DFT results

When a surface O atom (bonded to N of the adsorbate; 2.2 Å above the adsorbate-free surface's top heavy atom) beside reacted NF3 (split into NO (with O from the slab, with no bond to the surface) and 3 × F (on Hf)) on clean (-111)-oriented monoclinic HfO2 surface (surface coverage 0.76 nm⁻²) is calculated with r²SCAN ΔSCF on r²SCAN+rVV10 geometries (remark: its lab check passed, but had no case like this; other products may be lower), the initial-state contribution to the O 1s core-level shift relative to the substrate peak is 6.02 eV.

We ran PBEsol ΔSCF on HSE06 geometries on an O atom (bonded to 2 Si at 1.62 Å with an angle of 149°; 1.6 Å from the defect's centre; 1.8 Å into the amorphous SiO2 from the interface) at a Si dangling bond (backed by two O and one Si) (charge 0; spin moment 1 μB; 1.4 Å into the amorphous SiO2 from the interface) in a stack of SiO2 film on the Si(110) substrate (remark: atoms' shifts narrowly missed their lab check; one small model of the interface) and found that its initial-state term of ΔE_B(O 1s) relative to the same atom in the defect-free model is 0.19 eV and its core-hole screening contribution to the O 1s shift with respect to the same atom in the absence of the defect is -0.29 eV.

When an O atom (bonded to C; one of 2 alike) of intact adsorbed Mo(CO)6 on clean (100) facet of the cubic polymorph of TaN (distorted structure) (surface coverage 0.65 nm⁻²) is calculated with r²SCAN ΔSCF on r²SCAN+rVV10 geometries (remark: not checked against measurements; the thin slab distorts; the surface is metastable, as it has a lower form; the slab is probably too thin, so it may be 0.4 eV off), the initial-state part of the O 1s shift (relative to O bonded to C in gaseous hexacarbonylmolybdenum, after adding the adsorbate-free surface's work function) is -1.36 eV.

We ran PBEsol ΔSCF on HSE06 geometries on an O atom (bonded to 4 Hf at 2.12 to 2.63 Å; 2.6 Å from the defect's centre; 2.6 Å into the monoclinic HfO2 from the interface) at an O vacancy (charge -1; spin moment 1 μB; 1.5 Å into the monoclinic HfO2 from the interface) in a stack of monoclinic HfO2(001) on amorphous SiO2 (remark: atoms' shifts narrowly missed their lab check; one small model of the interface) and found that its initial-state term of ΔE_B(O 1s) relative to the same atom in the defect-free model is -0.15 eV and its core-hole screening contribution to the O 1s shift with respect to the same atom in the absence of the defect is -0.15 eV.